Within r²SCAN, CaAu2Al3 in C2/m is found to have an electrons per atom (filled shells, Au 5d) of 9.6, a band centre from the Fermi level (filled shells, Au 5d) of -5.70 eV, an electrons per atom (filled shells, Al 3p) of 2.5 and a band centre from the Fermi level (filled shells, Al 3p) of -3.53 eV.
Cs2CuBr7 in #139 was studied in r²SCAN+rVV10, where its bulk modulus equals 17 GPa.
La3CuO2S3 in #62 was studied in r²SCAN, where its nearest neighbours (Cu–S) equals 2.30 Å and its nearest neighbours (La–O) equals 2.31 Å.
Ba2CaGa2O6 in #139 was studied in r²SCAN, where its calculated least direct gap equals 2.50 eV.
Ca8Ag2Au in #12 was studied in r²SCAN, where its resistivity times mean free path along worst axis equals 29.6 ×10⁻¹⁶ Ω m².
VOBrCl in #5 was studied in r²SCAN+U+rVV10, where its energy above hull equals 1 meV/atom and its density equals 3.78 g/cm³.
SrRuO4Cl in #2 was studied in r²SCAN, where its nearest neighbours (Ru–O) equals 1.70 Å, its nearest neighbours (Sr–O) equals 2.60 Å and its nearest neighbours (Sr–Cl) equals 2.93 Å.
Within r²SCAN, Na2UGeO6 in P42/m is found to have a volume of 14.0 Å³ per atom.
Within r²SCAN+U, Mn3SnO8 in #3 is found to have a hole mass (along a) of 1.8 m_e, a hole mass (along c) of 8.1 m_e and a hole mass (along b) of 10 m_e.
VZn7 in Fm-3m was studied in r²SCAN, where its nearest neighbours (V–Zn) equals 2.72 Å and its nearest neighbours (Zn–Zn) equals 2.72 Å.
ZnFeGeO4 in #91 was studied in r²SCAN+U, where its formation energy equals -1.76 eV per atom.
NbV2Al4 in #139 was studied in r²SCAN, where its plasma frequency equals 2.15 eV, its rms Fermi velocity equals 2.16 ×10⁵ m/s, its resistivity times mean free path equals 26.9 ×10⁻¹⁶ Ω m², its lowest plasma frequency equals 1.99 eV, its highest plasma frequency equals 2.22 eV and its resistivity times mean free path along best axis equals 25.6 ×10⁻¹⁶ Ω m².